Calculated properties

crystal  space group  theory  remark  result
MoTiN2  P-3m1  DFT-PBEsol  -  volume 10 Å³ per atom
ordered AlTe0.25Se0.25S0.5  P3m1  rVV10  without LO-TO splitting  highest zone-center phonon 446 cm⁻¹